HgRbF₂Br [P2₁/m, no. 11], (110)-oriented surface, 15.6 Å film; r2SCAN meta-GGA; γ_surf: 0.14 J m-2
Zr2IrPtSi2 [Pmn21], (100) surface, 7.8 Å film; HSE06 hybrid DFT (remark: doubtful: it includes the strain energy of another functional's geometry); γ_surf: 2.61 J m-2
HgBeS₂ [Pna2₁, no. 33], (100)-oriented surface, 16.0 Å film; MACE-MPA-0 (machine-learned potential); γ_surf: 0.26 J m-2
B₂PAs [I4̄2d, no. 122], (110)-oriented surface, 8.2 Å film; PBEsol+D3(BJ) (remark: doubtful: it includes the strain energy of another functional's geometry); γ_surf: 2.40 J m-2
Zn₂Cd₃SeTe₄ [Imm2, no. 44], (010)-oriented surface, 8.8 Å film; SOGGA (remark: doubtful: it includes the strain energy of another functional's geometry); γ_surf: 0.30 J m-2
InCuPdHf [F4̄3m, no. 216], (110)-oriented surface, 9.1 Å film; TM (remark: doubtful: it includes the strain energy of another functional's geometry); γ_surf: 1.91 J m-2
FeMn₃ [I4/mmm, no. 139], (100)-oriented surface, 5.2 Å film; MEAM (force field); γ_surf: 1.78 J m-2
Hf3Rh2CuGaAl2 [Amm2], (010) surface, 12.4 Å film; r2SCAN+SOC (remark: doubtful: it includes the strain energy of another functional's geometry); γ_surf: 2.33 J m-2